| Crystal | Case | Theory | Remark | Result |
|---|---|---|---|---|
| Cl/Si(100)-(2×1) (1 ML, one Cl per dimer atom) | O atom (in O2S; bonded to S) of reacted SO2 (inserted into a surface Si-Si bond), coverage 0.85 per nm² | r2SCAN+rVV10 | other products may be lower | bond distance R(O–S) 1.48 angstrom; height z (z = 0 at the top heavy atom of the adsorbate-free surface) -0.2 angstrom |
| surface reaction CH₃CH* + O* ⟶ CH₃C* + OH* on the Ni(111) slab | - | r2SCAN+rVV10//rev-vdW-DF2 | the same calculation in rev-vdW-DF2 missed its lab check | activation barrier with respect to the separately adsorbed reactants 1.12 eV |